Within PET-OMat-S (machine-learned potential), BaLaFeSnO6 (space group Pc) (remark: not the ground state) is found to have a frequency of the lowest Γ-point optical mode (negative values denote imaginary frequencies) of 66.34 1/cm.

Within optB86b-vdW+SOC, CoNi2In (space group I-4m2) is found to have a D(E) averaged from about 0.2 eV below to about 0.2 eV above E_F of 1.393 states/eV per atom, a maximum atom-resolved spin moment of 1.259 Bohr magnetons and a maximum absolute local orbital moment of 0.085 Bohr magnetons.

Within vdW-DF-C09, Mg2PbZn2Te5 (space group R3m) is found to have an effective mass of electrons of 0.84 mₑ.

HfTiAsSb (space group P63mc) was studied in LDA+SOC, where its calculated electronic band gap equals 0.00 eV.